{"formula": "rutile SnO₂", "xc": "derived from HSE06, and from the study of doping limits (r²SCAN, against HSE06's band edges)", "span between the two doping limits [eV]": 4.86}
{"formula": "SrLa₂Se₄", "sg": "I4̄2d", "xc": "derived from HSE06, and from the study of doping limits (r²SCAN, against HSE06's band edges)", "span between the two doping limits [eV]": 1.41}
{"formula": "ZnAlSbTe", "sg": "P3m1", "xc": "derived from HSE06, and from the study of doping limits (r²SCAN+rVV10, against HSE06's band edges)", "span between the two doping limits [eV]": 0.38}
{"formula": "Cd₅Te₄Se", "sg": "I4̄", "xc": "derived from HSE06, and from the study of doping limits (r²SCAN+rVV10, against HSE06's band edges)", "span between the two doping limits [eV]": 2.09}
{"formula": "Cu₂MgSnS₄", "sg": "I4̄", "xc": "derived from HSE06, and from the study of doping limits (r²SCAN, against HSE06's band edges)", "span between the two doping limits [eV]": 0.63}
{"formula": "FeSi-type OsSi", "xc": "derived from HSE06, and from the study of doping limits (r²SCAN, against HSE06's band edges)", "span between the two doping limits [eV]": 1.63}
{"formula": "Ga₃AlN₄", "sg": "Pm", "xc": "derived from HSE06, and from the study of doping limits (r²SCAN, against HSE06's band edges)", "span between the two doping limits [eV]": 4.27}
{"formula": "CdZnTe₂", "sg": "I4̄2d", "xc": "derived from HSE06, and from the study of doping limits (r²SCAN+rVV10, against HSE06's band edges)", "span between the two doping limits [eV]": 2.24}
{"formula": "CdSnSbP", "sg": "Cc", "xc": "derived from HSE06, and from the study of doping limits (r²SCAN+rVV10, against HSE06's band edges)", "span between the two doping limits [eV]": 0.94}
{"formula": "MgZnSnO₄", "sg": "Imma", "xc": "derived from HSE06, and from the study of doping limits (r²SCAN, against HSE06's band edges)", "span between the two doping limits [eV]": 2.45}
{"formula": "Ge₃TeSe₂", "sg": "Cm", "xc": "derived from HSE06, and from the study of doping limits (r²SCAN+rVV10, against HSE06's band edges)", "span between the two doping limits [eV]": 0.73}
{"formula": "Ag2CdGeTe4", "sg": "I-4", "xc": "derived from HSE06, and from the study of doping limits (r²SCAN+rVV10, against HSE06's band edges)", "span between the two doping limits [eV]": 0.38}
{"formula": "CdZn₃O₄", "sg": "Pmn2₁", "xc": "derived from HSE06, and from the study of doping limits (r²SCAN, against HSE06's band edges)", "span between the two doping limits [eV]": 3.58}
{"formula": "Cu₂GaBSe₄", "sg": "I4̄", "xc": "derived from HSE06, and from the study of doping limits (r²SCAN+rVV10, against HSE06's band edges)", "span between the two doping limits [eV]": 1.15}
{"formula": "MgAl₂GeN₄", "sg": "Pmn2₁", "xc": "derived from HSE06, and from the study of doping limits (r²SCAN+rVV10, against HSE06's band edges)", "span between the two doping limits [eV]": 1.20}
{"formula": "CuGa₃As₂Te₂", "sg": "P4̄m2", "xc": "derived from HSE06, and from the study of doping limits (r²SCAN, against HSE06's band edges)", "span between the two doping limits [eV]": 0.98}
{"formula": "Ga₂SbP", "sg": "I4̄2d", "xc": "derived from HSE06, and from the study of doping limits (r²SCAN, against HSE06's band edges)", "span between the two doping limits [eV]": 2.26}
{"formula": "LaZnPO", "sg": "P4/nmm", "xc": "derived from HSE06, and from the study of doping limits (r²SCAN+rVV10, against HSE06's band edges)", "span between the two doping limits [eV]": 1.36}
{"formula": "Zn2SeS", "sg": "P-4m2", "xc": "derived from HSE06, and from the study of doping limits (r²SCAN+rVV10, against HSE06's band edges)", "span between the two doping limits [eV]": 3.21}
{"formula": "Ba₂MgMoO₆", "sg": "Fm3̄m", "xc": "derived from HSE06, and from the study of doping limits (r²SCAN, against HSE06's band edges)", "span between the two doping limits [eV]": 3.05}
{"formula": "Cu₆TaNbS₈", "sg": "P4̄m2", "xc": "derived from HSE06, and from the study of doping limits (r²SCAN, against HSE06's band edges)", "span between the two doping limits [eV]": 2.19}
{"formula": "Ga₄GeSb₂Se", "sg": "I4̄2m", "xc": "derived from HSE06, and from the study of doping limits (r²SCAN+rVV10, against HSE06's band edges)", "span between the two doping limits [eV]": 0.23}
{"formula": "CuCd2GaS4", "sg": "Cm", "xc": "derived from HSE06, and from the study of doping limits (r²SCAN, against HSE06's band edges)", "span between the two doping limits [eV]": 0.62}
{"formula": "orthorhombic MgSiN₂", "sg": "Pna2₁", "xc": "derived from HSE06, and from the study of doping limits (r²SCAN, against HSE06's band edges)", "span between the two doping limits [eV]": 4.07}
{"formula": "Cu₂ZnGeTeSe₃", "sg": "Cm", "xc": "derived from HSE06, and from the study of doping limits (r²SCAN+rVV10, against HSE06's band edges)", "span between the two doping limits [eV]": 0.41}
{"formula": "Ba4TiP4", "sg": "P-43n", "xc": "derived from HSE06, and from the study of doping limits (r²SCAN, against HSE06's band edges)", "span between the two doping limits [eV]": 1.55}
{"formula": "tetragonal BaWO₄", "xc": "derived from HSE06, and from the study of doping limits (r²SCAN, against HSE06's band edges)", "span between the two doping limits [eV]": 4.10}
{"formula": "cubic CdSe", "sg": "F4̄3m", "xc": "derived from HSE06, and from the study of doping limits (r²SCAN, against HSE06's band edges)", "span between the two doping limits [eV]": 2.65}
{"formula": "Ca₂HfO₄", "sg": "Pbam", "xc": "derived from HSE06, and from the study of doping limits (r²SCAN, against HSE06's band edges)", "span between the two doping limits [eV]": 3.76}
{"formula": "Cu₂ZnSiTe₄", "sg": "I4̄", "xc": "derived from HSE06, and from the study of doping limits (r²SCAN+rVV10, against HSE06's band edges)", "span between the two doping limits [eV]": 0.53}
{"formula": "CuZn2AlS4", "sg": "I-42m", "xc": "derived from HSE06, and from the study of doping limits (r²SCAN, against HSE06's band edges)", "span between the two doping limits [eV]": 1.47}
{"formula": "Ge₂Sb₂Se₅", "sg": "P3̄m1", "xc": "derived from HSE06, and from the study of doping limits (r²SCAN+rVV10, against HSE06's band edges)", "span between the two doping limits [eV]": -0.10}